Simulation summary

RPBE gives K2NiF4-type Sr2ZrO4 (+2.4% biaxial strain in the (001) plane, other dimensions held) a theoretical band gap of 3.03 eV.